First-principles data

When BaCu2O2 (I41/amd) (temperature: 300, bands: hse06, carriers: holes, doping: 19) is calculated with r²SCAN's bands fitted to HSE06's (with spin-orbit coupling), the Eg used (HSE06+SOC) is 2.71 eV. We ran r²SCAN's bands fitted to HSE06's (with spin-orbit coupling) on Au1 Cu3 O2 (R-3m) (temperature: 600, bands: hse06, carriers: holes, doping: 19) and found that its Eg used (HSE06+SOC) is 1.71 eV. We ran r²SCAN's bands fitted to HSE06's (with spin-orbit coupling) on Bi1 Te2 Tl1 (R3m) (temperature: 300, bands: hse06, carriers: holes, doping: 19) and found that its Eg used (HSE06+SOC) is 0.26 eV. We ran r²SCAN's bands fitted to HSE06's (with spin-orbit coupling) on Hg2SiTe4 (I-4) (temperature: 600, bands: hse06, carriers: electrons, doping: 19) and found that its Eg used (HSE06+SOC) is 1.01 eV. When Ge1 Sb1 Te1 (P3m1) (temperature: 300, bands: hse06, carriers: electrons, doping: 19) is calculated with r²SCAN's bands fitted to HSE06's (with spin-orbit coupling), the Eg used (HSE06+SOC) is 0.05 eV. We ran r²SCAN's bands fitted to HSE06's (with spin-orbit coupling) on KSnSb (R-3m) (temperature: 300, bands: hse06, carriers: electrons, doping: 19) and found that its Eg used (HSE06+SOC) is 0.65 eV. When Sb2 Sr1 Zn2 (Pnma) (temperature: 300, bands: hse06, carriers: holes, doping: 19) is calculated with r²SCAN's bands fitted to HSE06's (with spin-orbit coupling), the Eg used (HSE06+SOC) is 0.48 eV. We ran r²SCAN's bands fitted to HSE06's (with spin-orbit coupling) on Ag1 Cu1 Si1 Te4 Zn1 (I-4) (temperature: 900, bands: hse06, carriers: holes, doping: 19) and found that its Eg used (HSE06+SOC) is 1.47 eV. When Ba2 Ni3 O9 Sr1 (R-3c) (temperature: 600, bands: hse06, carriers: electrons, doping: 19) is calculated with r²SCAN's bands fitted to HSE06's (with spin-orbit coupling), the Eg used (HSE06+SOC) is 1.91 eV. We ran r²SCAN's bands fitted to HSE06's (with spin-orbit coupling) on Ag3 Ta1 Te4 (P-43m) (temperature: 300, bands: hse06, carriers: holes, doping: 19) and found that its Eg used (HSE06+SOC) is 1.75 eV. We ran r²SCAN's bands fitted to HSE06's (with spin-orbit coupling) on Pb1 S2 Tl2 (R-3m) (temperature: 900, bands: hse06, carriers: holes, doping: 19) and found that its Eg used (HSE06+SOC) is 0.26 eV. When Fe2ZnGa4Ge (Pnnm) (temperature: 600, bands: hse06, carriers: holes, doping: 19) is calculated with r²SCAN's bands fitted to HSE06's (with spin-orbit coupling), the Eg used (HSE06+SOC) is 0.73 eV. When Pb1 Te1 (P6_3/mmc) (temperature: 300, bands: hse06, carriers: holes, doping: 19) is calculated with r²SCAN's bands fitted to HSE06's (with spin-orbit coupling), the Eg used (HSE06+SOC) is 0.13 eV. We ran r²SCAN's bands fitted to HSE06's (with spin-orbit coupling) on HgAsP (P41212) (temperature: 600, bands: hse06, carriers: holes, doping: 19) and found that its Eg used (HSE06+SOC) is 1.02 eV. We ran r²SCAN's bands fitted to HSE06's (with spin-orbit coupling) on Al1 Au1 Cu1 Ga1 Te4 (I-4) (temperature: 600, bands: hse06, carriers: holes, doping: 19) and found that its Eg used (HSE06+SOC) is 1.06 eV. We ran r²SCAN's bands fitted to HSE06's (with spin-orbit coupling) on wurtzite ZnO (P63mc) and found that its Eg used (HSE06+SOC) is 2.52 eV. When Ag2 Cu1 Ta1 Te4 (P-42m) (temperature: 600, bands: hse06, carriers: holes, doping: 19) is calculated with r²SCAN's bands fitted to HSE06's (with spin-orbit coupling), the Eg used (HSE06+SOC) is 1.76 eV. When Pb1 Sb2 Te4 (R-3m) (temperature: 600, bands: hse06, carriers: holes, doping: 19) is calculated with r²SCAN's bands fitted to HSE06's (with spin-orbit coupling), the Eg used (HSE06+SOC) is 0.12 eV. When Pb3O4 (P42/mbc) is calculated with r²SCAN's bands fitted to HSE06's (with spin-orbit coupling), the Eg used (HSE06+SOC) is 2.03 eV. When C3 Y4 (I-43d) is calculated with r²SCAN's bands fitted to HSE06's (with spin-orbit coupling), the Eg used (HSE06+SOC) is 1.13 eV. We ran r²SCAN's bands fitted to HSE06's (with spin-orbit coupling) on ordered In2Al2Sn0.5Si0.5Te4 (P-4) (temperature: 600, bands: hse06, carriers: electrons, doping: 19) and found that its Eg used (HSE06+SOC) is 1.54 eV. When In1 Ni4 O14 Tl3 (R-3m) (temperature: 900, bands: hse06, carriers: electrons, doping: 19) is calculated with r²SCAN's bands fitted to HSE06's (with spin-orbit coupling), the Eg used (HSE06+SOC) is 2.23 eV. We ran r²SCAN's bands fitted to HSE06's (with spin-orbit coupling) on Ga4 Sb2 Sn1 Te1 (I-42m) and found that its Eg used (HSE06+SOC) is 0.63 eV. We ran r²SCAN's bands fitted to HSE06's (with spin-orbit coupling) on Cs1 Sb1 Sn1 (P6_3mc) (temperature: 600, bands: hse06, carriers: electrons, doping: 19) and found that its Eg used (HSE06+SOC) is 0.47 eV. When Na1 Se2 Ta1 (P6_3/mmc) (temperature: 300, bands: hse06, carriers: holes, doping: 19) is calculated with r²SCAN's bands fitted to HSE06's (with spin-orbit coupling), the Eg used (HSE06+SOC) is 0.82 eV. When Cu2 Si1 Te3 (Pnnm) (temperature: 900, bands: hse06, carriers: holes, doping: 19) is calculated with r²SCAN's bands fitted to HSE06's (with spin-orbit coupling), the Eg used (HSE06+SOC) is 0.88 eV. When Si2Te3 (P1) (temperature: 900, bands: hse06, carriers: electrons, doping: 19) is calculated with r²SCAN's bands fitted to HSE06's (with spin-orbit coupling), the Eg used (HSE06+SOC) is 2.42 eV. When Pt1 Si1 Ti1 (F-43m) (temperature: 900, bands: hse06, carriers: holes, doping: 19) is calculated with r²SCAN's bands fitted to HSE06's (with spin-orbit coupling), the Eg used (HSE06+SOC) is 1.56 eV. We ran r²SCAN's bands fitted to HSE06's (with spin-orbit coupling) on marcasite-type RuTe2 (Pnnm) (temperature: 900, bands: hse06, carriers: electrons, doping: 19) and found that its Eg used (HSE06+SOC) is 0.97 eV. When Au1 Cu2 Ta1 Te4 (P-42m) (temperature: 900, bands: hse06, carriers: electrons, doping: 19) is calculated with r²SCAN's bands fitted to HSE06's (with spin-orbit coupling), the Eg used (HSE06+SOC) is 1.29 eV. When Bi1 Li1 Te2 (R-3m) (temperature: 300, bands: hse06, carriers: holes, doping: 19) is calculated with r²SCAN's bands fitted to HSE06's (with spin-orbit coupling), the Eg used (HSE06+SOC) is 0.49 eV. When Ag2 Si1 Te4 Zn1 (I-4) (temperature: 600, bands: hse06, carriers: holes, doping: 19) is calculated with r²SCAN's bands fitted to HSE06's (with spin-orbit coupling), the Eg used (HSE06+SOC) is 1.37 eV.